Crystal  Symmetry  System  Method  Remark  Result
Tl2PbS2  P-3m1  -  HSE06  -  calculated min. direct gap 0.80 eV
erbium scandium oxide ErSc3O6  Ibca  -  HSE06  4f levels left out  calculated min. direct gap 5.80 eV
GeInTe  P-3m1  -  r2SCAN+rVV10  -  V/N 31.0 A^3/atom
NiAs-type AlP  -  -  r²SCAN  -  phonon-limited resistivity along the most conductive direction at 300 K 24.59 micro-ohm cm
Na2HfF6  P-31m  gap: HSE06, wavelength: 589, thickness: 500  r2SCAN with independent particles and HSE06's gap  -  high-frequency dielectric constant ε_∞ in the independent-particle approximation 2.04
PbSb2O6-type MnO6Sb2  -  -  derived from harmonic phonons (r2SCAN+U, with PBE+U's Born charges)  -  C_V/V (r2SCAN+U, harmonic, T = 298 K) 2.49 MJ/(m³·K)
calcium tantalum oxide Ca2Ta2O7  P21  -  r2SCAN, of the electrons alone, at long wavelengths  -  n 2.041; birefringence 0.076
Mg-Pt-Sn compound MgPtSn  R-3m  -  r²SCAN  -  theoretical density 8.88 g/cm3; signed distance to the hull of all other phases (positive above) 59 meV per atom; crystal binding energy relative to isolated atoms 4.22 eV atom⁻¹; electronic density of states at the Fermi level N(E_F) 0.31 per eV per atom
cesium copper molybdenum sulfide CsCuMoS4  I-4  -  r2SCAN+rVV10  -  theoretical density 3.86 g/cm3; signed distance to the hull of all other phases (positive above) -3 meV per atom; crystal binding energy relative to isolated atoms 4.21 eV atom⁻¹
NdEuAlO4  I4mm  -  a learned potential, at 300 K with vibrations, on a structure that the potential relaxed and DFT didn't  -  MLIP atomic volume at 300 K with phonon contributions 12.24 A^3/atom
LaSbTe  P4/nmm  -  r2SCAN+rVV10  -  theoretical density 6.89 g/cm3; signed distance to the hull of all other phases (positive above) 13 meV per atom; crystal binding energy relative to isolated atoms 4.64 eV atom⁻¹; electronic density of states at the Fermi level N(E_F) 0.15 per eV per atom
AsO3Sb  Pna21  -  r2SCAN+rVV10  -  heat of formation -1.37 eV atom⁻¹
Br2CaHgO  P21/c  -  r²SCAN  -  heat of formation -1.62 eV atom⁻¹
Sb2SrTe  P4/mmm  wavelength: 532, thickness: 10  PBEsol, from the optical spectrum  -  ω_p,intra 6.76 eV
AuF6Rb3Si  P4/mbm  -  r²SCAN  -  magnetic moment per atom 0.00 μ_B/atom
zirconium bromide ZrBr2  R3m  -  rev-vdW-DF2  -  calculated E_gap 0.60 eV